Simulation summary

| crystal | symmetry | theory | remark | maximum zone-center phonon frequency (no LO-TO splitting) [cm-1] |
|---|---|---|---|---|
| Rh₂PbAs | Pmc2₁ | MACE-MPA-0 (machine-learned potential) | without LO-TO splitting | 247 |